Simulation summary

tetragonal BeInAlSe₄ in I-4, #82 / PBEsol / elastic-constant Debye temperature T_D 271.1 K
CsK2Br3 in P-3m1 / PBEsol / elastic-constant Debye temperature T_D 145.6 K